Task: estimate the vdW-DF3-opt1 result for trigonal PbCdSnS3 in P3m1, trigonal (+1.5% (0001) biaxial strain).
Answer: elastic strain energy 2.938 meV/atom and average in-plane stress (tensile positive) 1.349 GPa

Q: What does HISS+SOC give for rhombohedral Pb5Se4Te in R-3m, rhombohedral (+2% (0001) biaxial strain)?
A: The elastic strain energy is 5.392 meV/atom and the average in-plane stress (tensile positive) is 1.443 GPa.